the gas-phase reaction AlCp3 → AlCp2 + Cp was studied in PBE0-D3(BJ), where its minimum Al-C distance to the leaving ligand in the reactant equals 2.033 Å, its longest Al-C(leaving ligand) distance in the reactant geometry equals 3.364 Å, its total Wiberg-Mayer bond index to the leaving ligand equals 0.85, its relaxed bond stiffness (inverse compliance) of the bond being cleaved equals 133 N/m, its net Bader charge on the leaving group in the reactant equals -0.75 e and its electronic dissociation energy to frozen fragments equals 336 kJ mol⁻¹.